When STeV (space group P-3m1) is calculated with r²SCAN+rVV10, the net spin moment is 0.30 μ_B/atom.
We ran LDA on FePdNi (space group Imm2) and found that its net spin moment is 1.23 μ_B/atom.
When PdCoOSe (space group R3m) (on the lattice of PdCoOTe) is calculated with PBEsol, the net spin moment is 0.57 μ_B/atom.
When CaNdO6TaZn (space group F-43m) (at the lattice parameters of SrNdZnTaO6) is calculated with PBE, the net spin moment is 0.30 μ_B/atom.
When Ge6Mn3Nb3Y (space group P6mm) (+0.8% (0001) biaxial strain) is calculated with optB86b-vdW, the net spin moment is 0.45 μ_B/atom.
When GeS8V4 (space group F-43m) is calculated with HSE06, the net spin moment is 0.36 μ_B/atom.
We ran r2SCAN on perovskite-type CMn4 (at the lattice parameters of Mn4N) and found that its net spin moment is 2.68 μ_B/atom.
When LaMn3O7Sr2 (space group Pmmm) is calculated with PBE+U, the net spin moment is 1.03 μ_B/atom.
We ran AM05+U on NbO4V (space group Cmmm) (at a pressure of 10 GPa) and found that its net spin moment is 0.33 μ_B/atom.
As measured, BiFeO3 (perovskite) has a saturation moment per atom of 0.01 μB (in a saturating field, 5 K, weak ferromagnetism of canted antiferromagnet, epitaxial film, SQUID magnetometry). When bismuth ferrite (space group R3c) (+0.5% (0001) biaxial strain) is calculated with PBEsol (remark: not the ground state), the net spin moment is 0.64 μ_B/atom.
When Co2HfPt2 (space group I4/mmm) is calculated with r²SCAN+rVV10, the net spin moment is 0.72 μ_B/atom.
When Bi2CoFeO6 (space group R3) is calculated with RPBE, the net spin moment is 0.50 μ_B/atom.
We ran PBE on Co6PbY12 (space group Im-3) and found that its net spin moment is 0.00 μ_B/atom.
We ran r2SCAN on As2FeO6Ru (space group R3m) and found that its net spin moment is 0.47 μ_B/atom.
We ran PBEsol on BaMn2Bi2 (space group I4/mmm) (+2.4% biaxial strain in the (100) plane) and found that its net spin moment is 0.00 μ_B/atom.
We ran r2SCAN on F5MnZn (space group C2/c) and found that its net spin moment is 0.00 μ_B/atom.